Simulation summary

crystal, space group, functional, result
BaAg2SiF8, No. 10, r2SCAN + spin-orbit coupling, spin splitting ΔEVB 0.00 meV; linear-in-k valence-band spin-splitting parameter 0.00 eV Å; energy separation of the spin-split conduction bands 0.00 meV; linear spin-splitting coefficient of the conduction band 0.00 eV Å
Rb2TlTaSe4, No. 121, r2SCAN + spin-orbit coupling, spin splitting ΔEVB 9 meV; linear-in-k valence-band spin-splitting parameter 0.16 eV Å; energy separation of the spin-split conduction bands 0.00 meV; linear spin-splitting coefficient of the conduction band 0.08 eV Å
Rb2Te2O7, Pbam, r2SCAN + spin-orbit coupling, spin splitting ΔEVB 0.00 meV; linear-in-k valence-band spin-splitting parameter 0.00 eV Å; energy separation of the spin-split conduction bands 0.00 meV; linear spin-splitting coefficient of the conduction band 0.00 eV Å
TlYSe2, P63/mmc, r2SCAN + spin-orbit coupling, spin splitting ΔEVB 0.00 meV; linear-in-k valence-band spin-splitting parameter 0.00 eV Å; energy separation of the spin-split conduction bands 0.00 meV; linear spin-splitting coefficient of the conduction band 0.00 eV Å
C6H2ClLi2N9, No. 1, r2SCAN + spin-orbit coupling, spin splitting ΔEVB 0.00 meV; energy separation of the spin-split conduction bands 0.00 meV
K4MgU3O12, No. 229, r2SCAN + spin-orbit coupling, spin splitting ΔEVB 0.00 meV; linear-in-k valence-band spin-splitting parameter 0.00 eV Å; energy separation of the spin-split conduction bands 0.00 meV; linear spin-splitting coefficient of the conduction band 0.00 eV Å
RbKThCl6, No. 163, r2SCAN + spin-orbit coupling, spin splitting ΔEVB 0.00 meV; linear-in-k valence-band spin-splitting parameter 0.00 eV Å; energy separation of the spin-split conduction bands 0.00 meV; linear spin-splitting coefficient of the conduction band 0.00 eV Å
Li2PbCdF8, No. 65, r2SCAN + spin-orbit coupling, spin splitting ΔEVB 0.00 meV; linear-in-k valence-band spin-splitting parameter 0.00 eV Å; energy separation of the spin-split conduction bands 0.00 meV; linear spin-splitting coefficient of the conduction band 0.00 eV Å
CsLi2TlBr6, No. 1, r2SCAN + spin-orbit coupling, spin splitting ΔEVB 6 meV; linear-in-k valence-band spin-splitting parameter 0.17 eV Å; energy separation of the spin-split conduction bands 0.00 meV; linear spin-splitting coefficient of the conduction band 0.06 eV Å
α-AgGaO2, No. 166, r2SCAN + spin-orbit coupling, spin splitting ΔEVB 0.00 meV; linear-in-k valence-band spin-splitting parameter 0.00 eV Å; energy separation of the spin-split conduction bands 0.00 meV; linear spin-splitting coefficient of the conduction band 0.00 eV Å
Cs2Sn2O3, No. 62, r2SCAN + spin-orbit coupling, spin splitting ΔEVB 0.00 meV; linear-in-k valence-band spin-splitting parameter 0.00 eV Å; energy separation of the spin-split conduction bands 0.00 meV; linear spin-splitting coefficient of the conduction band 0.00 eV Å
BaNi2S3, No. 92, r2SCAN + spin-orbit coupling, spin splitting ΔEVB 0.00 meV; energy separation of the spin-split conduction bands 3 meV
La2MoTe3O12, No. 62, r2SCAN + spin-orbit coupling, spin splitting ΔEVB 0.00 meV; linear-in-k valence-band spin-splitting parameter 0.00 eV Å; energy separation of the spin-split conduction bands 0.00 meV; linear spin-splitting coefficient of the conduction band 0.00 eV Å
K2CdPt2O6, No. 12, r2SCAN + spin-orbit coupling, spin splitting ΔEVB 0.00 meV; linear-in-k valence-band spin-splitting parameter 0.00 eV Å; energy separation of the spin-split conduction bands 0.00 meV; linear spin-splitting coefficient of the conduction band 0.00 eV Å
Cs3KAu2H6, P-3m1, r2SCAN + spin-orbit coupling, spin splitting ΔEVB 0.00 meV; linear-in-k valence-band spin-splitting parameter 0.00 eV Å; energy separation of the spin-split conduction bands 0.00 meV; linear spin-splitting coefficient of the conduction band 0.00 eV Å
Ta3O7F, No. 65, r2SCAN + spin-orbit coupling, spin splitting ΔEVB 0.00 meV; linear-in-k valence-band spin-splitting parameter 0.00 eV Å; energy separation of the spin-split conduction bands 0.00 meV; linear spin-splitting coefficient of the conduction band 0.00 eV Å